| compound | space group | functional | remark | result |
|---|---|---|---|---|
| niobium manganese carbide (Nb15MnC16) | Im-3m, #229 | r2SCAN | the magnetic order is undecided | magnetic moment 0.00 μB/atom |
| (110)-oriented ordered AgTa0.5Nb0.5O3 surface | C2/m, #12 | r2SCAN | - | surface formation energy 0.64 J m⁻² |
| zirconium iridium aluminum carbide (Zr36IrAl17C18) | P-6m2, #187 | r2SCAN | - | ρ_calc 5.54 g/cm³; energy above the convex hull of competing phases 77 meV per atom; cohesive energy of the solid 6.43 eV/atom; total DOS at the Fermi energy 0.34 per eV per atom |
| IrSiS | P21/c, #14 | r2SCAN+rVV10 | - | magnetic moment 0.00 μB/atom |
| MnVO4 | I41md | r2SCAN+U | - | ρ_calc 4.91 g/cm³ |
| magnesium zinc ruthenium fluoride (Mg10Zn5RuF32) | Pmmm, #47 | r2SCAN | - | magnetic moment 0.00 μB/atom |
| SrCdFeGaO5 | P212121 | r2SCAN+U | - | theoretical smallest direct gap 2.39 eV |
| NiIrGe2 | C2/m | r2SCAN | - | bulk modulus K 174 GPa |
| Ra3SiO5 | I4/mcm | r2SCAN | - | volume per atom 18.1 Å³/atom |
| intermetallic ScAu2Ga | P63/mmc, #194 | r2SCAN | - | magnetic moment 0.00 μB/atom |
| intermetallic Ni2IrPt2 | P2/m, #10 | r2SCAN | - | bulk modulus K 250 GPa |
| Cs13LiMgGe16 | P21/c | derived from HSE06, and from the study of doping limits (r2SCAN, against HSE06's band edges) | - | Fermi energy range ΔEF between the two doping limits 0.30 eV |